cleavage of the Al–O bond by H₂O₂ (O–O bond retained) in water for the Al(OH)F(H₂O)-OAl(OH)₂(H₂O) cluster model of Al₂O₃, with 3 extra explicit water molecules and 1 M etchant, route where the new group first attaches to the metal; r2SCAN-D4/SMD//B3LYP-D4 (remark: this method missed its lab check; includes the metal's uptake of water; the metal may hold too few waters; forms with a further bridge, which can be much lower, were left out); Gibbs energy of the reactant complex relative to the separated reactants (25 °C): -19.6 kJ/mol; Gibbs energy of the first transition state relative to the separated reactants (Al-O forms, 25 °C): -8.0 kJ/mol; Gibbs energy of the first intermediate relative to the separated reactants (with the bond whole and a new group other than water on the metal, 25 °C): -23.6 kJ/mol; Gibbs energy of the second transition state relative to the separated reactants (3 H transfers, 25 °C): -13.5 kJ/mol; Gibbs energy of the second intermediate relative to the separated reactants (with the bond whole and a new group other than water on the metal, 25 °C): -30.6 kJ/mol; Gibbs energy of the third transition state relative to the separated reactants (Al-O breaks, 25 °C): 9.6 kJ/mol
the aqueous cleavage of the Si-Si bond of SiH2(OH)-SiH2OH (a cluster model of silicon) by water, 3 further explicit waters, in pure water, associative path; DLPNO-CCSD(T)/CBS//B3LYP-D4 plus ωB97M-V/SMD solvation (remark: this method missed its lab check); Gibbs energy of the reactant complex relative to the separated reactants (25 °C): 11.5 kJ/mol; Gibbs energy of the first intermediate relative to the separated reactants (adduct, 25 °C): 106.4 kJ/mol; Gibbs energy of the second transition state relative to the separated reactants (Si-Si breaks, 25 °C): 124.7 kJ/mol; Gibbs energy of the second intermediate relative to the separated reactants (with the bond broken and a new group on the center, 25 °C): 83.0 kJ/mol; Gibbs energy of the third transition state relative to the separated reactants (3 H transfers, 25 °C): 89.1 kJ/mol; Gibbs energy of the product complex relative to the separated reactants (25 °C): -99.9 kJ/mol
aqueous Ge-Si scission with F⁻ as the etching species (Ge(SiH₃)₃-SiH₃ cluster for SiGe), with 3 extra water molecules treated explicitly, 1 mol L⁻¹ etchant, direct pathway involving no adduct; ωB97M-V/SMD//B3LYP-D4 (remark: this method missed its lab check); Gibbs energy of the reactant complex relative to the separated reactants (25 °C): 35.1 kJ/mol; Gibbs energy of the first transition state relative to the separated reactants (Ge-F forms and Ge-Si breaks, 25 °C): 175.0 kJ/mol; Gibbs energy of the intermediate relative to the separated reactants (with the bond broken and a new group on the center, 25 °C): 173.6 kJ/mol; Gibbs energy of the second transition state relative to the separated reactants (Ge-O forms and H transfer, 25 °C): 182.5 kJ/mol; Gibbs energy of the product complex relative to the separated reactants (25 °C): 64.2 kJ/mol
Si-N bond scission by aqueous H₂SO₄ in Si(NHSiH₃)₂(OH)-NHSiH₃ (a model cluster for Si3N4), 1 M pre-complexed etchant, +3 explicit H2O, associative route; LC-ωPBE-D3(BJ)/SMD//B3LYP-D4 (remark: this method missed its lab check); Gibbs energy of the reactant complex relative to the separated reactants (25 °C): 1.5 kJ/mol; Gibbs energy of the first transition state relative to the separated reactants (Si-O forms, 25 °C): 20.3 kJ/mol; Gibbs energy of the first intermediate relative to the separated reactants (adduct, 25 °C): 7.5 kJ/mol; Gibbs energy of the second intermediate relative to the separated reactants (adduct, 25 °C): 7.1 kJ/mol; Gibbs energy of the second transition state relative to the separated reactants (H transfer, 25 °C): 6.1 kJ/mol; Gibbs energy of the third intermediate relative to the separated reactants (adduct, 25 °C): -15.1 kJ/mol
aqueous cleavage of the Si-O bond of Si(OH)-O at a corner of the cube Si8O12, whose other corners bear H (a cluster model of SiO2) by HF, 3 extra explicit H2O, [etchant] = 1 M, associative pathway; ωB97M-V/SMD//B3LYP-D4 (remark: this method missed its lab check); Gibbs energy of the reactant complex relative to the separated reactants (25 °C): 21.0 kJ/mol; Gibbs energy of the intermediate relative to the separated reactants (adduct, 25 °C): 17.3 kJ/mol; Gibbs energy of the second transition state relative to the separated reactants (Si-O breaks and H transfer, 25 °C): 59.9 kJ/mol; Gibbs energy of the product complex relative to the separated reactants (25 °C): 12.2 kJ/mol
Si–Ge bond-breaking reaction of the SiGe model cluster SiH₂(GeH₃)-GeH₃ with HF and HCl in water, reactants plus 3 explicit H2O, preformed etchant complex conc. 1 M, direct non-adduct route; LC-ωPBE-D3(BJ)/SMD//B3LYP-D4 (remark: this method missed its lab check); Gibbs energy of the reactant complex relative to the separated reactants (25 °C): 31.6 kJ/mol; Gibbs energy of the transition state relative to the separated reactants (Si-F forms, Si-Ge breaks and 3 H transfers, 25 °C): 130.1 kJ/mol; Gibbs energy of the product complex relative to the separated reactants (25 °C): -34.7 kJ/mol
the aqueous cleavage of the Si-O bond of Si(OSiH3)2(CH3)-OSiH3 (a cluster model of a low-k organosilicate) by acid hydrolysis with H3O⁺, 3 further explicit waters, etchant at 1 mol/L, associative path; ωB97M-V/SMD//B3LYP-D4 (remark: this method missed its lab check; probably too high, as the hydronium must stay beside the bond); Gibbs energy of the reactant complex relative to the separated reactants (25 °C): 45.0 kJ/mol; Gibbs energy of the first transition state relative to the separated reactants (Si-O forms and H transfer, 25 °C): 96.2 kJ/mol; Gibbs energy of the intermediate relative to the separated reactants (adduct, 25 °C): 82.2 kJ/mol; Gibbs energy of the second transition state relative to the separated reactants (Si-O breaks, 25 °C): 88.5 kJ/mol; Gibbs energy of the product complex relative to the separated reactants (25 °C): 62.1 kJ/mol
aqueous cleavage of the Si-Si bond of SiF-Si under the dimer of a nine-atom cage cut from Si(100) and capped with H (a cluster model of silicon) by water, direct mechanism in pure water, no adduct, 3 extra explicit H2O; ωB97M-V/C-PCM//B3LYP-D4 (remark: this method missed its lab check); Gibbs energy of the reactant complex relative to the separated reactants (25 °C): 31.4 kJ/mol; Gibbs energy of the intermediate relative to the separated reactants (with the bond broken and a new group on the center, 25 °C): 87.3 kJ/mol; Gibbs energy of the second transition state relative to the separated reactants (2 H transfers, 25 °C): 87.1 kJ/mol; Gibbs energy of the product complex relative to the separated reactants (25 °C): -70.6 kJ/mol
breaking of the Ga-N bond in [Ga(OH)₃-NH₂]⁻ (a model cluster for GaN under alkaline conditions) by HF in aqueous solution, with 3 extra explicit water molecules and 1 M etchant, route where the new group first attaches to the metal; ωB97M-V/SMD//B3LYP-D4 (remark: this method missed its lab check; includes the metal's uptake of water; the metal may hold too few waters); Gibbs energy of the reactant complex relative to the separated reactants (25 °C): -59.6 kJ/mol; Gibbs energy of the first transition state relative to the separated reactants (Ga-F forms, 25 °C): -49.6 kJ/mol; Gibbs energy of the intermediate relative to the separated reactants (with the bond whole and a new group other than water on the metal, 25 °C): -78.4 kJ/mol; Gibbs energy of the second transition state relative to the separated reactants (Ga-N breaks, 25 °C): -60.2 kJ/mol; Gibbs energy of the product complex relative to the separated reactants (25 °C): -63.2 kJ/mol
the aqueous cleavage of the Si-Si bond of Si(OH)3-SiH3 (a cluster model of silicon) by OH⁻, 6 further explicit waters, etchant at 1 mol/L, associative path; PBE0-D3(BJ)/SMD//B3LYP-D4 (remark: this method missed its lab check); Gibbs energy of the reactant complex relative to the separated reactants (25 °C): -24.8 kJ/mol; Gibbs energy of the first transition state relative to the separated reactants (Si-O forms and H transfer, 25 °C): 35.6 kJ/mol; Gibbs energy of the first intermediate relative to the separated reactants (adduct, 25 °C): 16.3 kJ/mol; Gibbs energy of the second transition state relative to the separated reactants (Si-Si breaks, 25 °C): 19.6 kJ/mol; Gibbs energy of the second intermediate relative to the separated reactants (with the bond broken and a new group on the center, 25 °C): -25.3 kJ/mol; Gibbs energy of the third transition state relative to the separated reactants (H transfer, 25 °C): -15.4 kJ/mol
the aqueous cleavage of the Si-Si bond of Si(SiH3)2(OH)-SiH3 (a cluster model of silicon) by HF2⁻, 6 further explicit waters, etchant at 1 mol/L, associative path; ωB97M-V/SMD//B3LYP-D4 (remark: this method missed its lab check); Gibbs energy of the reactant complex relative to the separated reactants (25 °C): 22.0 kJ/mol; Gibbs energy of the first transition state relative to the separated reactants (Si-F forms, 25 °C): 62.8 kJ/mol; Gibbs energy of the intermediate relative to the separated reactants (adduct, 25 °C): 50.7 kJ/mol; Gibbs energy of the second transition state relative to the separated reactants (Si-Si breaks and H transfer, 25 °C): 84.8 kJ/mol; Gibbs energy of the product complex relative to the separated reactants (25 °C): -91.5 kJ/mol
the aqueous cleavage of the Si-O bond of Si(OH)3-OB(OH)2 (a cluster model of borosilicate glass) by water, 3 further explicit waters, in pure water, associative path; PBE0-D3(BJ)/SMD//B3LYP-D4 (remark: this method missed its lab check); Gibbs energy of the reactant complex relative to the separated reactants (25 °C): 6.6 kJ/mol; Gibbs energy of the first intermediate relative to the separated reactants (adduct, 25 °C): 47.9 kJ/mol; Gibbs energy of the second transition state relative to the separated reactants (2 H transfers, 25 °C): 69.3 kJ/mol; Gibbs energy of the second intermediate relative to the separated reactants (adduct, 25 °C): 72.1 kJ/mol; Gibbs energy of the product complex relative to the separated reactants (25 °C): 8.0 kJ/mol